Cd4As2Br3 in Pa-3
functional: revPBE+D3
ΔHf: -0.43 eV/atom